Compound & Case & Method & Remark & Result \\
\hline
polar o-phase (Pca21) Hf$_{0.5}$Zr$_{0.5}$O$_{2}$ (001) film with 6 layers of metal ions and vacuum on both sides & polar axis c, Hf and Zr in alternate planes, at +3% biaxial strain, with 1 × (OH⁻ added on the positive face and H⁺ added on the negative face) per 28 Å² cell & r2SCAN+rVV10 & the same calculation in HSE06 missed its lab check; sensitive to the arrangement of H; the k-mesh can miss a band edge & ionisation energy (from the bulk band edge, polarization's positive face) 6.92 eV; ionisation energy (from the bulk band edge, polarization's negative face) 6.21 eV \\
polar o-phase (Pca21) HfO$_{2}$ (100) film with 6 layers of metal ions and vacuum on both sides & polar axis c, 1×2 cell, bare, doped with 2 N for O and 1 O vacancy per 51 Å² cell, dopants in the middle layers & r2SCAN+rVV10 & not checked against measurements; the doped film is only metastable; the k-mesh can miss a band edge & ionisation energy (face with the higher vacuum level) 7.36 eV; ionisation energy (face with the lower vacuum level) 7.19 eV; electron affinity (face with the higher vacuum level) 3.63 eV; electron affinity (face with the lower vacuum level) 3.47 eV; computed band gap (counting any surface states) 3.72 eV \\
a free-standing (010) film of 6 cation layers cut from monoclinic (P21/c) ZrO2 & with 2 HCl taken up on each face per 27 Å² cell & r2SCAN+rVV10 & not checked against measurements; sensitive to the arrangement of H; the k-mesh can miss a band edge & ionisation energy (mean of both faces) 7.93 eV; electron affinity (mean of both faces) 4.37 eV; computed band gap (counting any surface states) 3.56 eV \\
a free-standing (100) film of 6 cation layers cut from rutile (P42/mnm) TiO2 & 2×2 cell, with 3 HF taken up on each face per 54 Å² cell & r2SCAN+rVV10 & the same calculation in HSE06 missed its lab check; sensitive to the arrangement of H; the k-mesh can miss a band edge & ionisation energy (from the bulk band edge, mean of both faces) 7.62 eV \\